[r²SCAN molecular dynamics] pristine Cu(111), one impact of a neutral 50 eV Ar atom, 55° off normal, 0 K slab, initial line of flight 1.26 and 0.38 Å from two Cu atoms of the top layer, depth z positive into the slab from the outermost host atom (remark: one trajectory, not a mean): PE gain (t = 129.7 fs) = 7.21 eV, PE gain (t = 171.6 fs) = 5.28 eV
[r²SCAN molecular dynamics] aminated m-HfO2(001) with 3.8 NH2 and 3.8 OH per nm², all in bridging positions, recoil ejection of O from the surface, T = 0 K, cell area A = 1.06 nm², E_recoil = 11.03 eV, outward and ⊥ surface, O bound to 2 substrate Hf atoms, height −1.25 Å relative to the topmost atom, single trajectory: PE gain (t = 55.24 fs) = 9.16 eV, PE gain (t = 67.24 fs) = 9.27 eV
[r²SCAN molecular dynamics] initially bare Mo(100), then modified (added S: 10.1 per nm²), recoil ejection of Mo from the surface, kick along the outward normal to the Mo atom, which has 9 Mo-Mo and 4 Mo-S bonds to the surface and lies 1.56 Å below the highest atom, 0.79 nm² cell at 0 K, one trajectory after a recoil of 11.1 eV: PE gain (t = 12.8 fs) = 1.65 eV, PE gain (t = 23.74 fs) = 3.33 eV, PE gain (t = 38.67 fs) = 4.10 eV, PE gain (t = 52.04 fs) = 5.14 eV, PE gain (t = 69.43 fs) = 6.04 eV, PE gain (t = 88.99 fs) = 6.78 eV
[r²SCAN molecular dynamics] H-passivated Si(111) (initially one H per top-layer Si) with HCl added at a coverage of 3.5 nm⁻², recoil ejection of Cl from the surface, single recoil event of 4.271 eV, outermost Cl knocked outward at 0° to the surface normal, 1 Cl-Si bond to the substrate, 1.15 nm² supercell at 0 K: PE gain (t = 293.94 fs) = 3.24 eV
[r²SCAN molecular dynamics] bare TiN(100) slab, one impact of a neutral 50 eV Ar atom, normal incidence, on a line 1.08 Å from N at the top and 1.12 Å from Ti 0.2 Å below the top, slab at 0 K, depth measured down from the highest host atom, negative above it (remark: one trajectory, not a mean): PE gain (t = 31.8 fs) = 20.35 eV, PE gain (t = 97.5 fs) = 30.70 eV, PE gain (t = 138 fs) = 22.06 eV, PE gain (t = 160.3 fs) = 21.63 eV, PE gain (t = 194.3 fs) = 21.55 eV, PE gain (t = 236.7 fs) = 19.17 eV
[r²SCAN molecular dynamics] α-cristobalite SiO2(101), Si–H coverage 4.9 nm⁻², one impact of a neutral 25 eV Ar atom, 0° incidence (along the normal), aimed 0.1 Å from the top Si atom, passing an H 1.3 Å above the top at 0.68 Å and an Si at the top at 0.10 Å, slab temperature 0 K, depths from the uppermost host atom, positive into the slab (remark: the total energy wasn't well conserved; one trajectory, not a mean): PE gain (t = 51.2 fs) = 12.48 eV, PE gain (t = 78.4 fs) = 15.77 eV, PE gain (t = 103.8 fs) = 14.96 eV, PE gain (t = 143.9 fs) = 9.24 eV, PE gain (t = 345.1 fs) = 6.80 eV
[r²SCAN molecular dynamics] bare a-Al2O3, one impact of a neutral 25 eV Ar atom, θ_in = 0°, aimed 0.1 Å from the topmost atom, here O, along a line 0.10 Å from O in the top level and 1.49 Å from Al 0.5 Å below the top level, surface at 0 K, depth below the host's top atom, negative if above (remark: the total energy wasn't well conserved; one trajectory, not a mean; a learned potential made the glass): PE gain (t = 338.8 fs) = 7.95 eV
[r²SCAN molecular dynamics] β-Si3N4(0001) slab with 6.0 Si–H groups and 6.0 NH groups per nm², one impact of a neutral 25 eV Ar atom, normal incidence, aimed 0.1 Å from the highest Si atom, on a line passing 0.90 Å from an H 1.0 Å above the top and 0.10 Å from an Si 0.1 Å below the top, slab at 0 K, depths below the host's highest atom, negative above it (remark: one trajectory, not a mean): PE gain (t = 1.2 fs) = 0.00 eV, PE gain (t = 7.1 fs) = 0.16 eV, PE gain (t = 13 fs) = 1.12 eV, PE gain (t = 18.9 fs) = 3.56 eV, PE gain (t = 26.3 fs) = 12.78 eV, PE gain (t = 28.4 fs) = 14.63 eV
[r²SCAN molecular dynamics] a-InGaZnO4 dosed with 6.0 HF per nm², starting from the bare surface, recoil ejection of F from the surface, out-of-plane outward kick to F, recoil energy 6.129 eV, surface bonds 1 F-Zn and 1 F-In, 0.38 Å below the highest atom, 1.16 nm² cell, T 0 K, one MD run (remark: the fragment may still share charge with the slab where its flight was stopped; a learned potential made the glass): PE gain (t = 6.98 fs) = 0.78 eV, PE gain (t = 14.68 fs) = 1.94 eV, PE gain (t = 21.92 fs) = 2.74 eV, PE gain (t = 30.92 fs) = 3.46 eV, PE gain (t = 41.42 fs) = 3.93 eV, PE gain (t = 53.42 fs) = 4.11 eV